Computed values

Formula & Symmetry & System & Theory & Remark & Result \\
\hline
amorphous HfO$_2$ surface with an OH density of 6.7 nm⁻² & - & reaction O-H* + HfCl4 → O-HfCl3* + HCl at a full inhibitor layer of 2,2,6,6-tetramethyl-3,5-heptanedione (enol) (bound by Hthd + OH* → C11H19O2* + H2O; 1.7 per nm²), less one molecule per cell,, surface cell area 1.19 nm², p = 10 Pa & transition-state theory on r2SCAN+rVV10 & not checked against measurements; an unconfirmed saddle; one patch of a glass that a learned potential made; with estimated vibrations & log10 of the net rate per site in s⁻¹, ignoring competing reactions (150 °C) 1.7; log10 of the net rate per site in s⁻¹, ignoring competing reactions (250 °C) 4.0; log10 of the net rate per site in s⁻¹, ignoring competing reactions (350 °C) 4.1 \\
the gas-phase dissociative electron attachment e⁻ + HfCl3(NH3) → HfCl2(NH3)⁻ + Cl & - & - & ωB97M-V//ωB97X-D3(BJ) & not checked against measurements & thermochemical threshold energy at 0 K 4.73 eV \\
interstitial F at the coincidence interface of C54 TiSi2(001) with Ta-terminated WC-type TaN(0001) & - & most stable site, one solute atom per 1.38 nm², matched at 7:19 surface cells, rotated by 4.2°, TaN strained by -1.2% and -1.8%, with a the shortest axis and c the longest & r2SCAN meta-GGA & an idealized interface, with no sites tried inside the TaN; the host has moments that may be an artifact & shortest F-Ti distance from the solute 1.97 Å; shortest F-Ta distance from the solute 2.08 Å; shortest F-Si distance from the solute 2.61 Å; Bader charge of the F solute -0.81 e; Voronoi volume of the F solute 14.7 Å³ \\
Cl$_2$(ads) on TiN(111) with NH termination, one NH on every next nitrogen lattice site & - & coverage 1.08 per nm², reacted: split into 2 × Cl (on Ti), 1 Cl-Cl bond opened & vdW-DF2 & an idealized termination & shortest bond from adsorbate Cl to surface Ti 2.42 Å \\
InGaZnO$_4$ in a low-density amorphous state at 4.75 g/cm³ & - & O atom (bonded to 2 Ga and 1 Zn; 2.98 Å from the defect) at an O vacancy holding one H (charge -1; as H on metal; the missing O was bonded to 2 Ga and 1 Zn; nearest metals Zn at 1.7 Å, Ga at 1.7 Å, Ga at 2.9 Å, Ga at 3.5 Å and In at 3.8 Å) & LAK on r2SCAN geometries & such values missed their lab check; a learned potential made the glass; metals trap two of the electrons, and in HSE06 such forms are almost never as stable as charge +1 & quadrupole coupling C_Q of ¹⁷O 5.60 MHz \\
the gas-phase addition MoO2I2 + H2O → MoO(OH)2I2 & - & - & ωB97X-D3(BJ) & - & Hirshfeld charge on the Mo in the first reactant 0.75 e; H-O distance (reacting bond in the second reactant) 0.96 Å; H-O Mayer bond order (reacting bond in the second reactant) 1.00 \\
CH$_3$CH(CH$_3$)NCH$_2$ on the Ni/Si-terminated NiSi(010) surface (b < a < c setting) & - & - & optB88-vdW//rev-vdW-DF2 & the same calculation in rev-vdW-DF2 missed its lab check & adsorption energy (negative if bound) -2.53 eV; formation energy (against CH4(g), NH3(g) and H2(g)) 1.59 eV \\
AlH(N(CH$_3$)$_3$) on IrAl(110) terminated by both Al and Ir & - & - & RPBE//rev-vdW-DF2 & the same calculation in rev-vdW-DF2 missed its lab check; a bond is so stretched that an adsorbate may be little more than its pieces & formation energy (against Al(s), CH4(g), NH3(g) and H2(g)) 1.33 eV \\
WOI adsorbed on Si-terminated t-WSi$_2$(112) & - & - & r2SCAN+rVV10//rev-vdW-DF2 & the same calculation in rev-vdW-DF2 missed its lab check on binding energies & harmonic free energy of adsorption at 10 Pa (200 °C) -4.93 eV; harmonic free energy of adsorption at 10 Pa (300 °C) -4.62 eV; harmonic free energy of adsorption at 10 Pa (400 °C) -4.32 eV \\
bare W(110) & - & reaction Si(OH)(OtBu)3 → Si(OH)(OtBu)2* + OtBu* (Si(OH)(OtBu)3 = tris(tert-butoxy)(hydroxy)silane), 1.13 nm² cell, gas at 10 Pa & transition-state theory on r2SCAN+rVV10 & this method missed its lab check on sticking probabilities; crowded by its periodic images; the adsorbed molecule has a nearly broken bond; with estimated vibrations & log10 of the net rate per site in s⁻¹, ignoring competing reactions (150 °C) 4.2; log10 of the net rate per site in s⁻¹, ignoring competing reactions (250 °C) 4.2; log10 of the net rate per site in s⁻¹, ignoring competing reactions (350 °C) 4.1; log10 of the net rate per site in s⁻¹, ignoring competing reactions (450 °C) 4.1 \\
(001)Si/Si$_4$O$_5$N$_2$ structure & - & Si atom (bonded to 3 Si at 2.36 to 2.41 Å; 2.3 Å from the defect's centre; 3.2 Å into the Si from the interface) at a Si vacancy (charge 0; 1.8 Å into the Si from the interface) in a stack & PBEsol ΔSCF on HSE06 geometries & atoms' shifts narrowly missed their lab check; one small model of the interface; atoms move off their sites; the frozen core made Si's shifts 12% too large in test molecules & core-level Si 2p binding-energy shift (relative to the mean line inside the Si without the defect) -0.77 eV; initial-state part of the Si 2p shift (relative to the mean line inside the Si without the defect) -0.67 eV; final-state (screening) part of the Si 2p shift (relative to the mean line inside the Si without the defect) -0.10 eV \\
wurtzite GaN & P6$_3$mc & Ru$_{i}$ defect, net magnetization 1 μB (q = +1), 0 μB (q = 0), metastable geometry for q = +1 & HISS & one charge is never the lowest (negative U); the spin is unsure; such values missed their lab check & emission width at 0 K (electron capture at charge +1) 0.42 eV; emission width at 0 K (hole capture at charge 0) 0.42 eV \\
Mg at the coincidence interface of Cu(111) with Ru(0001) & - & one solute atom per 0.72 nm², matched at 13:12 surface cells, rotated by 16.1°, Ru strained by -2.7% and -2.7% & r2SCAN meta-GGA & not checked against measurements; an idealized interface, with no sites tried inside the Ru; the conductor would break within itself first & free-surface segregation energy from a substitutional site in bulk Cu (negative if bound) (solute on the Ru fracture surface) -0.59 eV \\
amorphous In-Ga-Zn-O (In:Ga:Zn = 5:1:6) & - & O atom (bonded to 2 In and 2 Zn; 3.05 Å from the defect) at interstitial H (charge -1; as H on metal; nearest metals Zn at 1.7 Å, Zn at 1.8 Å, Zn at 2.7 Å, Zn at 3.1 Å and Zn at 3.2 Å) & r2SCAN meta-GGA & not checked against measurements; a learned potential made the glass; usually not the lowest form at this charge; without the cell's charged background, about 0.2 eV higher per unit of positive charge; with the core hole its sign may differ & initial-state O 1s binding-energy shift (relative to its element's mean in the defect-free film) -0.10 eV; initial-state O 1s binding-energy shift (relative to the same atom without the defect) -0.01 eV \\
interstitial H near the interface of SiO2 on Si0.75Ge0.25(001) strained to Si & - & 5.6 Å into the amorphous SiO2 from interface 1, bonded to 1 O at charge +1, bonded to 1 Si at charge -1 & TASK & one site in one model; shallow levels aren't counted; its depth differs with its charge & stable charge with the Fermi level at the VBM of Si0.75Ge0.25 1 e; stable charge with the Fermi level at the CBM of Si0.75Ge0.25 -1 e \\
amorphous In-Ga-Zn oxide (In:Ga:Zn = 2:1:2) & - & Zn atom (bonded to 5 O at 1.95 to 2.46 Å), defect-free, quenched sample 4 & r2SCAN meta-GGA & such values missed their lab check; a learned potential made the glass & quadrupole coupling C_Q of ⁶⁷Zn -21.2 MHz; field-gradient asymmetry η 0.36 \\
OH-terminated α-cristobalite SiO$_2$(101) with 4.9 single Si-OH groups per nm² & - & band of the symmetric Mo-Cl stretch of Cl bonded to Mo (one mode per cell) at the reacting site before the step O-MoCl4* + H2O + H2O → O-MoCl3(OH)* + HCl + H2O (earlier: MoCl5 binds at O-H and loses Cl as HCl), supercell cross-section 1.6 nm² & rev-vdW-DF2 & - & mean length of the stretching bonds 2.260 Å \\
silicon (100)-(2×1) with a single hydrogen on each dimer atom & - & etch step (*Si)2SiCl2 + Cl2(g) → (*Si)SiCl3 + *SiCl (Cl2 breaking the Si-Si back bond; once the site has reacted with 1 HCl), 1.18 nm^2 surface supercell & RPBE//r2SCAN+rVV10 & not checked against measurements & adsorption energy before reaction (negative if bound) 0.17 eV; reaction energy (from the separated reactants to the product) -1.21 eV; reaction energy (from the separated reactants to the product, at the best site found) -1.46 eV \\
Y-substituted m-phase ZrO$_2$ (P21/c) with an Y cation fraction of 6.25% and a compensating O-vacancy fraction of 1.56% & - & polar-phase (001) in-plane lattice, ε$_∥$ = +3%, this phase in its lowest-energy epitaxial orientation, single quasirandom Zr$_{30}$Y$_2$O$_{63}$ supercell & DFT (PBEsol) & not checked against measurements & shortest edge of the pseudocubic cell 5.133 Å; middle edge of the pseudocubic cell 5.218 Å; longest edge of the pseudocubic cell 5.423 Å \\
substitutional C at a lattice site 3.9 Å below the stepped Ru(10-15) surface & - & C moves off-site on relaxation & RPBE on rescaled rev-vdW-DF2 geometries & the same calculation in rev-vdW-DF2 missed its lab check on pure metals & substitution energy (C taken from gaseous CH4 minus 2 H2, Ru returned to solid Ru) 4.38 eV \\
beta-Ga$_2$O$_3$ & - & S$_{O}$-Be$_{Ga}$, charge +3, at a 6-fold site of Ga and a 4-fold site of O, C1 but nearly Cs symmetry, atom: the defect's S, with 2 O, 1 Be and 1 Ga as neighbours & r2SCAN meta-GGA & the structure may be metastable in r2SCAN & single-atom (Einstein) wavenumber (stiffest axis, with all other atoms held) 585 cm-1; single-atom (Einstein) wavenumber (middle axis, with all other atoms held) 554 cm-1; single-atom (Einstein) wavenumber (softest axis, with all other atoms held) 372 cm-1 \\
TiO$_2$ (anatase, 16 f.u.) with 1 of the Ti sites occupied by Sr and 1 of the O sites vacant & - & lowest-energy ordering sampled, stress-free Pm structure & r2SCAN+rVV10 & not checked against measurements & computed band gap 2.39 eV \\
gaseous TaMe2 & - & name: dimethyltantalum & binary-encounter-Bethe (BEB) theory on Hartree-Fock orbitals with an ωB97M-V threshold & not checked against measurements; Hartree-Fock's electronic state may differ from DFT's & peak total electron-impact ionization cross section 12.3 Å²; electron energy at the peak of the ionization cross section 64 eV \\
isolated neutral Zr–Bi diatomic system & - & lowest electronic state found, relative to the separated-atom limit & scalar-relativistic CCSD(T) & not checked against measurements & interaction energy (0.5 Å apart) 3852.8 eV; interaction energy (0.6 Å apart) 2136.6 eV; interaction energy (0.7 Å apart) 1259.9 eV; interaction energy (0.8 Å apart) 759.5 eV; interaction energy (0.9 Å apart) 470.0 eV; interaction energy (1 Å apart) 301.3 eV \\
Cu$_2$O(100) with 5.6 bridging OH/nm² (model of native copper oxide) & - & reaction Ru(tmm)(CO)3 → Ru(tmm)(CO)2* + CO (Ru(tmm)(CO)3 = tricarbonyl(trimethylenemethane)ruthenium) at a full inhibitor layer of acetic acid (bound by AcOH + OH* → C2H3O2* + H2O; 5.6 per nm²), less one molecule per cell,, surface cell area 1.43 nm², p = 10 Pa & transition-state theory on HSE06-D3(BJ)//r2SCAN+rVV10 & not checked against measurements; with estimated vibrations & log10 of the rate constant of the reaction from the adsorbed state in s⁻¹ (250 °C) -15.1 \\
the gas-phase reaction Ta(OMe)5 + NH3 → Ta(NH2)(OMe)4 + MeOH & - & - & transition-state theory on ωB97M(2)//PBE0-D3(BJ) & not checked against measurements; the saddle lies below the separated products; the barrier from the reactants' complex may be much higher & log10 of the rate per molecule in s⁻¹ under 100 Pa of the co-reactant (200 °C) 0.0; log10 of the rate per molecule in s⁻¹ under 100 Pa of the co-reactant (300 °C) 0.3; log10 of the rate per molecule in s⁻¹ under 100 Pa of the co-reactant (400 °C) 0.5 \\
ZrNiAl & P-62m & r2SCAN-relaxed structure & r2SCAN with spin–orbit coupling + Boltzmann transport with a constant relaxation time & the same calculation in r2SCAN missed its lab check on Hall coefficients for a constant mean free path; so anisotropic that a polycrystal's value can lie far from the mean & ordinary weak-field Hall coefficient at 295 K (negative if electron-like) (field along a) -2.28 ×10⁻¹⁰ m³/C; ordinary weak-field Hall coefficient at 295 K (negative if electron-like) (field along c) 45.8 ×10⁻¹⁰ m³/C; ordinary weak-field Hall coefficient at 295 K (negative if electron-like) (averaged over directions) 13.8 ×10⁻¹⁰ m³/C \\
formation of the Mn(CO)₂⁺/H⁻ ion pair in electron collisions with free MnH(CO)₂ molecules & - & - & PBE0-D3(BJ)//ωB97X-D3(BJ) & not checked against measurements; a ground state's spin is unsure & thermochemical threshold energy at 0 K 8.34 eV \\
antipolar orthorhombic Hf$_{0.5}$Zr$_{0.5}$O$_2$ (Pbca) with 9.38% N substitution on the anion sublattice and 4.69% compensating vacancies on the O sublattice & - & fully relaxed, single Hf$_{16}$Zr$_{16}$O$_{55}$N$_6$ SQS & HSE06 on r2SCAN+rVV10 geometries & not checked against measurements; a more distorted form of the stress-free polar phase is lower & energy relative to the polar Pca21 phase -17.9 meV per formula unit \\
dissociative electron attachment to gas-phase Ta(SH)$_4$ yielding rearranged Ta(SH)$_3$⁻ and SH & - & - & r2SCAN-D4//ωB97X-D3(BJ) & not checked against measurements & thermochemical threshold energy at 0 K 0.43 eV \\
amorphous Si$_3$N$_4$ surface with 4.3 NH$_2$ and 4.3 NH groups per nm² & - & F atom (bonded to Si of the surface; accepting an H bond from F) of reacted NF3 (split into N2 (with N from the slab, with no bond to the surface), 2 × F (on Si) and HF (with H from the slab, with no bond to the surface)), adsorbed at a surface density of 0.86 × 10¹⁴ per cm² & HSE06 ΔSCF on r2SCAN+rVV10 geometries & not checked against measurements; one small patch, and a learned potential made the glass; the surface is metastable, as it has a lower form; other products may be lower & core-level F 1s binding-energy shift (relative to F bonded to N in gaseous NF3) -5.87 eV \\
gas-phase reaction SiH3(iBu) → SiH2 + isobutane & - & - & PBE0-D3(BJ) & the same calculation in ωB97M-V missed its lab check & activation enthalpy at 298 K (one step) 277.7 kJ/mol; activation entropy at 298 K and 1 bar (one step) 4 J/(mol K) \\